Simulation summary

reaction C2H2* → 2 CH* on Al-terminated D023-ZrAl3(110); optB88-vdW//rev-vdW-DF2 (remark: the same calculation in rev-vdW-DF2 missed its lab check); activation barrier relative to the adsorbed reactant: 1.05 eV; Ea,app (from the gas-phase reactant): -1.43 eV
Cl loss from Ti(CH3)Cl3* to form Ti(CH3)Cl2* and Cl* on the Si-terminated (111) facet of C54-type TiSi2 already bearing 17.6 Ti adatoms per nm², simulation cell of 1.36 nm² in the surface plane; r²SCAN+rVV10//rev-vdW-DF2 (remark: the same calculation in rev-vdW-DF2 missed its lab check on clean surfaces' barriers; the program warned about an electronic state; it may split as it lands); activation barrier relative to the adsorbed reactant: 0.26 eV
the reaction H2* → 2 H* on Al-terminated Al3Ta(110) precovered with 17.2 Al per nm², 1.4 nm² cell; optB88-vdW//rev-vdW-DF2 (remark: the same calculation in rev-vdW-DF2 missed its lab check on clean surfaces' barriers; a stray imaginary mode, so a lower structure may lie near); activation barrier relative to the adsorbed reactant: 1.17 eV
the reaction SiBrN(CH3)2* → SiN(CH3)2* + Br* on Si-terminated Mo5Si3(110); r²SCAN+rVV10//rev-vdW-DF2 (remark: the same calculation in rev-vdW-DF2 missed its lab check); activation barrier relative to the adsorbed reactant: 0.44 eV
the reaction AlH2(hfac)* → AlH(hfac)* + H* on Cu(111), hfac: hexafluoroacetylacetonate; r²SCAN+rVV10//rev-vdW-DF2 (remark: the same calculation in rev-vdW-DF2 missed its lab check; a bond is so stretched that an adsorbate may be little more than its pieces; the saddle is mainly another motion than the bond's breaking); activation barrier relative to the adsorbed reactant: 0.02 eV
the reaction Pt(CH2)(CH3)(CO)2* → Pt(CH3)(CO)2* + CH2* on Pt(111); rev-vdW-DF2 (remark: this method missed its lab check; a bond is so stretched that an adsorbate may be little more than its pieces; a ligand is bound by another atom than usual; the barrier may be far too high, as the path may not begin at the reactant's lowest pose); activation barrier relative to the adsorbed reactant: 0.68 eV
BH2* → BH* + H* on Rh(100); rev-vdW-DF2 (remark: this method missed its lab check); activation barrier relative to the adsorbed reactant: 0.13 eV
the reaction SiH3CH3* → SiH2CH3* + H* on Si-terminated MnP-type RhSi(011) (axes b < a < c) precovered with 4.4 CH2CHCH2 per nm², 1.58 nm² cell; optB88-vdW//rev-vdW-DF2 (remark: the same calculation in rev-vdW-DF2 missed its lab check on clean surfaces' barriers; the barrier may be too high, as the path starts above the reactants' lowest state; the saddle is mainly another motion than the bond's breaking); activation barrier relative to the adsorbed reactant: 0.94 eV; reverse Ea relative to isolated adsorbed products: 1.15 eV; Ea,app (from the gas-phase reactant): 0.53 eV
the reaction CHCHCCHCCH* → CHCHCCHCC* + H* on Ir(100); r²SCAN+rVV10//rev-vdW-DF2 (remark: the same calculation in rev-vdW-DF2 missed its lab check); activation barrier relative to the adsorbed reactant: 0.92 eV
conversion of the ethyl ligand to ethylidene, Ru(C2H5)Cp(CO)2* → Ru(CH3CH)Cp(CO)2* + H*, on Ru(10-15) bearing 8.9 CO per nm², simulation cell of 1.69 nm² in the surface plane; rev-vdW-DF2 (remark: this method missed its lab check on clean surfaces' barriers); activation barrier relative to the adsorbed reactant: 0.12 eV
Co(CH2CHCH2)(CO)3* → Co(CO)3* + CH2CHCH2* on CH3-precovered (5.1 nm⁻²) Co/Si-terminated CoSi(100), simulation cell of 1.56 nm² in the surface plane; optB88-vdW//rev-vdW-DF2 (remark: the same calculation in rev-vdW-DF2 missed its lab check on clean surfaces' barriers; the barrier may be too high, as the path starts above the reactants' lowest state); activation barrier relative to the adsorbed reactant: 1.61 eV; Ea,app (from the gas-phase reactant): 0.22 eV; coverage-induced shift of the transition-state energy from its clean-surface value, both relative to the gas phase: 1.05 eV
elementary step SiH3OC(CH3)(CHC(CH3)(O))* → SiH3* + acac* on Ni/Si-terminated NiSi(010), axis setting b < a < c, acac: acetylacetonate; rev-vdW-DF2 (remark: this method missed its lab check; a lower, chelated state may have been missed); activation barrier relative to the adsorbed reactant: 0.70 eV
reaction SiH3CH3* → SiH2CH3* + H* on Si-terminated tetragonal MoSi2(112) precovered with 3.6 (Cp) per nm², simulation cell of 1.65 nm² in the surface plane; rev-vdW-DF2 (remark: this method missed its lab check on clean surfaces' barriers; the layer rearranges into a higher form than its reference, and a lower one may exist; the search may have missed a lower arrangement of the layer); activation barrier relative to the adsorbed reactant: 1.09 eV; reverse Ea relative to isolated adsorbed products: 1.09 eV; Ea,app (from the gas-phase reactant): 0.78 eV
the reaction CH3CH2I* → C2H5* + I* on Mo(110) precovered with 5.3 Br per nm², 1.12 nm² cell; optB88-vdW//rev-vdW-DF2 (remark: the same calculation in rev-vdW-DF2 missed its lab check on clean surfaces' barriers; the layer rearranges into a higher form than its reference, and a lower one may exist); activation barrier relative to the adsorbed reactant: 0.39 eV; reverse Ea relative to isolated adsorbed products: 1.59 eV; coverage-induced shift of the transition-state energy from its clean-surface value, both relative to the gas phase: 0.66 eV
reaction Cu(hfac)(vtms)* → Cu(CF3C(O)CC(CF3)O)(vtms)* + H* on Al-terminated θ-CuAl2(001) precovered with 1.6 CH3CH(CH2)CH3 per nm², 1.83 nm² cell, hfac: hexafluoroacetylacetonate, vtms: vinyltrimethylsilane, SiC5H12; RPBE//rev-vdW-DF2 (remark: the layer has a lower arrangement that the search missed); activation barrier relative to the adsorbed reactant: 2.69 eV; Ea,app (from the gas-phase reactant): 1.66 eV
reaction AlH(iPr-amd)* → Al(iPr-amd)* + H* on Al-terminated NiAl(100), iPr-amd: N,N'-diisopropylacetamidinate; optB88-vdW//rev-vdW-DF2 (remark: the same calculation in rev-vdW-DF2 missed its lab check); activation barrier relative to the adsorbed reactant: 1.30 eV